Sr at the Hf position (SrHf) in monoclinic hafnium oxide (charge -1, spin 1/2, about C1 symmetry, nucleus: Hf with 7 O at 2.04 to 2.21 Å, 3.09 Å from the atom with the most spin) was studied in r2SCAN on HSE06 geometries (remark: this charge is never the stable one), where its atomic spin population (Voronoi partitioning) equals -0.004 electrons.
Within r²SCAN, the Si-Be pair (SiAl–BeAl) in wurtzite aluminum nitride (charge 0, C1 symmetry) is found to have a mean Si–N distance (defect Si to 4 N neighbours) of 1.779 Å, a mean Be–N distance (defect Be to 3 N neighbours) of 1.801 Å and a total magnetic moment (spin contribution) of 0 Bohr magnetons.
Within LDA, Ruddlesden-Popper Sr5Ti4O13 with Ti-site Sn substitution (x = 1/2 per formula unit) (stress-free, space group C2, the ideal Ruddlesden-Popper cell's axes a ≤ b) (remark: not checked against measurements; functionals disagree on whether it's polar; its symmetry isn't settled; includes local shifts around the defects) is found to have an average a-axis polar displacement of titanium atoms of 0.000 Å, a polar displacement parallel to b averaged over titanium sites of 0.000 Å, an avg. Ti polar shift ∥ c of 0.000 Å and an ionic polarisation using formal charges of 0.5 μC/cm2.
The Si-B pair (SiN–BSi) in β-silicon nitride (charge +1, spin 1/2, on the N site with 3 Si at a mean 1.73 Å, about C1 symmetry, nucleus: B with 3 N at 1.51 to 1.55 Å and 1 Si at 2.17 Å, part of the defect, 2.17 Å from the atom with the most spin) was studied in DD-PBE0 on HSE06 geometries, where its ¹¹B isotropic HFCC equals -3.48 MHz, its axial part b of the boron-11 hyperfine tensor (where A∥ = a + 2b) equals 10.5 MHz, its nuclear quadrupole coupling constant of ¹¹B equals 1.81 MHz and its atomic spin population (Voronoi partitioning) equals 0.145 electrons.
Within HSE06, Ge_Al defect near the interface between amorphous Al2O3 and the amorphous InGaZnO4 beneath it (0.5 Å into the amorphous Al2O3 from interface 2, at a site bonded to 4 O) (remark: one site in one model) is found to have a total spin magnetisation in charge state +1 of 0.00 Bohr magnetons, a nearest-neighbor distance of the Ge atom, to O, charge state +1 of 1.719 Å and an IAO charge of the Ge atom, charge state +1 of 1.61 e.
Within PBEsol on rescaled r2SCAN geometries, cleavage on the (0001) plane of Cd [P63/mmc] (cut between atomic planes 2.90 Å apart) (remark: not checked against measurements) is found to have a work of cleavage into two relaxed (1×1) surfaces of 0.677 J m⁻², a sum of the unrelaxed surface energies of the two cleavage faces (γ1 + γ2) of 0.676 J m⁻² and a maximum traction under rigid separation (estimated at the r2SCAN peak-traction opening) of 4.17 GPa.
The band of the Si-O stretch of OH bonded to Si (2 modes per cell) at the reacting site after the step O-HfCl3* + NH3 → O-HfCl2(NH2)* + HCl (earlier: HfCl4 binds at O-H and loses Cl as HCl) on α-cristobalite SiO2(101) with 4.9 single silanols per nm² (1.6 nm² cell) was studied in GGA-PBEsol (remark: not checked against measurements; another conformer than in r2SCAN+rVV10; the product may have lower forms; rough, from few k-points), where its in-plane infrared intensity Ix + Iy per cell equals 230 km/mol.
Within DD-r2SCAN, the O-N pair (O_i–N_Si) in c-silicon (net spin 0 μB at charge +1 and 1 μB at charge 0) is found to have a trap level Et − Ev (0/+1) of 0.16 eV and a trap depth Ec − Et (0/+1) of 0.98 eV.
a free-standing (001) film of 6 cation layers cut from monoclinic (P21/c) Hf0.5Zr0.5O2 (Hf and Zr in alternate planes, 2×1 cell, bare, doped with 1 La for Hf and 1 F for O per 53 Å² cell, dopants in the outermost cation layer at the face with the lower vacuum level before doping) was studied in r2SCAN on r2SCAN+rVV10 geometries (remark: the same calculation in r2SCAN+rVV10 missed its lab check), where its E_seg(La) relative to mid-slab sites (negative if the segregated site is preferred) equals -2.270 eV per La.
The etch step (*Ge)2GeF2 + HCl(g) → (*Ge)GeClF2 + *GeH (HCl breaking the Ge-Ge back bond; once the site has reacted with 1 F2) on germanium (100) surface in the 2×1 reconstruction with one fluorine atom at each end of every dimer (1.28 nm² cell) was studied in r2SCAN+rVV10 (remark: not checked against measurements), where its ΔE_ads prior to reaction (< 0 when bound) equals -0.36 eV and its reaction energy ΔEr (product relative to isolated reactants) equals -0.21 eV.
Within rev-vdW-DF2, the loss of one H atom from adsorbed RhH(PF3)4 to the Rh(111) surface, leaving Rh(PF3)4* and H*, at a NH precoverage of 5.7 per nm² (1.57 nm² cell) is found to have a Rh-H separation at the saddle point for the dissociating bond of 2.32 Å, a magnitude of the imaginary frequency at the transition state in the rigid-slab approximation of 494 cm⁻¹, a transition-state net Bader charge of the adsorbate of -0.84 e and a zero-point vibrational energy correction to the forward reaction barrier of -0.04 eV.
gaseous SeCl(NiPr2) (name: chloro(diisopropylamido)selenium) was studied in G0W0@ωB97X-D3(BJ)//ωB97X-D3(BJ), where its binding energy of occupied level 7, counted from the highest, with levels of like energy grouped equals 12.5 eV, its binding energy of occupied level 8, counted from the highest, with levels of like energy grouped equals 13.2 eV, its binding energy of occupied level 9, counted from the highest, with levels of like energy grouped equals 13.9 eV, its binding energy of occupied level 10, counted from the highest, with levels of like energy grouped equals 14.4 eV, its binding energy of occupied level 11, counted from the highest, with levels of like energy grouped equals 15.1 eV and its binding energy of occupied level 12, counted from the highest, with levels of like energy grouped equals 16.0 eV.
Within RPBE//rev-vdW-DF2, the reaction Pt(CH3)2(CO)2(g) + 1/2 CH3OH(g) → Pt(s) + 5/2 CO(g) + 2 CH4(g) (remark: this method missed its lab check, putting depositions too far uphill) is found to have an E_elec(products) − E_elec(reactants) of 0.02 eV, a free energy change of the reaction at 200 °C, 1 bar of each gas of -1.94 eV, a free energy change of the reaction at 300 °C, 1 bar of each gas of -2.31 eV and a free energy change of the reaction at 400 °C, 1 bar of each gas of -2.66 eV.
Within binary-encounter-Bethe (BEB) theory on G0W0 levels//ωB97X-D3(BJ), gaseous AsH3 (name: arsine) (remark: not checked against measurements) is found to have an electron-impact total ionization cross section (TICS) at 12 eV of 0.291 Å², an electron-impact total ionization cross section (TICS) at 15 eV of 1.16 Å², an electron-impact total ionization cross section (TICS) at 20 eV of 2.63 Å², an electron-impact total ionization cross section (TICS) at 30 eV of 4.43 Å², an electron-impact total ionization cross section (TICS) at 50 eV of 5.44 Å² and an electron-impact total ionization cross section (TICS) at 70 eV of 5.40 Å².
Within GGA-PBEsol, the step running along the [-12-10] direction on the (10-10) facet of Co (cobalt) [#194] (unreconstructed, terrace ending in a close pair of planes, one layer high, from the vicinal (40-41) surface with terraces 15.8 Å wide, second lowest-energy edge termination in PBEsol, whose least coordinated atom is Co with 6 neighbours, mean over the Co atoms with 10 neighbours within 2.92 Å) is found to have a displacement u⊥ from the bulk lattice site (normal to the vicinal plane, positive outwards) of 0.01 Å, a mean bond strain with respect to the bulk crystal of -0.5 %, an occupied d-band center relative to the Fermi level of -2.14 eV and an atomic moment μat of 1.66 Bohr magnetons.
gas-phase ligand exchange between IrCl(CO)3 and Si2H6 to form IrH(CO)3 and SiH3SiH2Cl was studied in CCSD(T)//ωB97X-D3(BJ) (remark: not checked against measurements), where its heat of reaction ΔH at 298 K equals -11.8 kJ mol⁻¹.
solid Cr(C7H5N)2 (C7H5N has SMILES N#Cc1ccccc1) (molecular crystal, space group P21/c, 4 formula units per primitive cell) was studied in rev-vdW-DF2 (remark: this method missed its lab check on differences between like compounds; this functional's sublimation energies depend on the pseudopotentials), where its static sublimation energy without vibrational contributions equals 129.2 kJ mol⁻¹, its molar sublimation enthalpy Δ_subH_m(298 K) equals 123.5 kJ mol⁻¹, its static sublimation energy without molecular relaxation equals 145.2 kJ mol⁻¹ and its intramolecular energy change on going from the crystal conformation to the relaxed gas-phase conformation equals -16.0 kJ mol⁻¹.
the reaction Al(CH3)3* → Al(CH3)2* + CH3* on Mo(321) precovered with 5.4 Al per nm² (1.11 nm² cell) was studied in harmonic transition-state theory on RPBE//rev-vdW-DF2 (remark: the barrier may be too low, as DFT didn't follow the whole path; may be too fast, as any rise to the separated fragments isn't counted), where its base-10 logarithm of the reactive sticking coefficient at 300 °C equals -3.8.
An In atom (bonded to 5 O; 3.82 Å from the defect) at interstitial H (charge -1; as H on metal; nearest metals Ga at 1.6 Å, In at 2.1 Å, Zn at 2.9 Å, Zn at 3.4 Å and Zn at 3.4 Å) in amorphous In-Ga-Zn oxide (In:Ga:Zn = 1:2:1) was studied in HSE06 on r2SCAN geometries (remark: such values missed their lab check, which had only other elements; a learned potential made the glass; usually not the lowest form at this charge; includes a lasting rearrangement of the glass), where its ¹¹⁵In NQCC (C_Q) equals -270 MHz.
Within GGA-PBEsol, the band of the Ru-O stretch of O bonded to Mo and Ru (mixed with the Mo-Cl stretch of Cl bonded to Mo; the higher in wavenumber of 2 such; one mode per cell) at the reacting site after the step MoO2Cl2 → MoO2Cl* + Cl* on clean (0001) surface of ruthenium (1.0 nm² cell) (remark: not checked against measurements; the product may have lower forms) is found to have an infrared band strength per cell for out-of-plane polarisation of 17 km/mol.
The H-Zr pair (H_i–Zr_Ga) in monoclinic gallium oxide (in its lowest form at each charge) was studied in r²SCAN (remark: not checked against measurements), where its lowest principal elastic dipole moment at charge 0 (positive sign: defect expands the lattice) equals 10.7 eV, its intermediate eigenvalue of the elastic dipole tensor in charge state 0 (positive for lattice expansion) equals 15.0 eV and its largest eigenvalue of the defect force-dipole tensor at charge 0 (positive when the defect expands the lattice) equals 15.8 eV.
Within r2SCAN on r2SCAN+rVV10 geometries, one Ar atom in amorphous SnO2 (at one cell's bottleneck, in a ring of 5 Sn and 5 O atoms, centred 1.1 Å from the nearest atom of the undisturbed glass, closest contact Ar to O 2.54 Å) (remark: not checked against measurements; a learned potential made the glass; bonds of the glass change; a lower path may be missing) is found to have a permeation energy barrier ΔE_perm (top of the easiest pathway through the glass, with the free gas as zero) of 5.33 eV and an activation energy for diffusion, from the most stable site to the top of the easiest path through the glass of 3.15 eV.
perovskite-type PbZrO3 (stress-free, space group R3c, pseudocubic axes a ≤ b ≤ c) was studied in r2SCAN+rVV10 (remark: this method missed its lab check; the cell is polar, so this may be a frozen ferroelectric's response), where its soft-mode share of the a-axis lattice permittivity equals 0.21 and its soft-mode dielectric strength normalised to the sum over all polar phonons (E ∥ b) equals 0.21.
The etch step CF3I(g) → CF3 (on 1 O) + I (on 3 In) (CF3I breaking its C-I bond) on bare bixbyite In2O3(111) (1.78 nm² cell) was studied in transition-state theory on r2SCAN+rVV10 (remark: not checked against measurements), where its log₁₀ of the barrier-crossing rate (s⁻¹ per free site) from the gas phase at 250 °C and 1 Torr equals -3.7, its log₁₀ of the barrier-crossing rate (s⁻¹ per free site) from the gas phase at 600 °C and 1 Torr equals -1.5, its log10 of the rate constant in s⁻¹ for passage from the adsorbed state through the TS at 25 °C equals -9.6, its log10 of the rate constant in s⁻¹ for passage from the adsorbed state through the TS at 250 °C equals 0.0 and its log10 of the rate constant in s⁻¹ for passage from the adsorbed state through the TS at 600 °C equals 5.0.